First-principles data

When the Bi_Sn defect in trigonal Hf1 S2 Se2 Sn1 (space group P-3m1) (site fraction 1/4) is calculated with SevenNet-l3i5+D3(BJ) (machine-learned potential), the substitutional energy is 0.8 eV.
We ran r2SCAN on the Ag_Cu defect in tetragonal Cu1 Hf4 Rh1 (space group P4/mmm) (site fraction 1/4) and found that its substitutional energy is 0.2 eV.
We ran OFR2 on the Ga_Si defect in tetragonal Al4 La1 Pd2 Si1 (space group P4/nmm) (site fraction 1/4) (remark: doubtful: it includes the strain energy of another functional's geometry) and found that its substitutional energy is 0.3 eV.
When the Al_Ge defect in rhombohedral Bi1 Ge3 Sc8 Te4 (space group R-3m) (site fraction 1/6) is calculated with PBEsol, the substitutional energy is 2.0 eV.
We ran r2SCAN on the Cd_Ga defect in cubic Au2 Ga1 Mn1 (space group Fm-3m) (site fraction 1/8) and found that its substitutional energy is -0.1 eV.
We ran SG4 on the Ta_Nb defect in rhombohedral N4 Nb1 Zr3 (space group R-3m) (site fraction 1/4) and found that its substitutional energy is 0.1 eV.
We ran r2SCAN+rVV10 on the Fe_In defect in pyrochlore-type indium pyrosilicate (site fraction 1/8) and found that its substitutional energy is 0.9 eV.
We ran r2SCAN on K substituting for Sr in orthorhombic SrSnO3 (space group Pnma) (1 in 8) and found that its substitutional energy is 5.1 eV.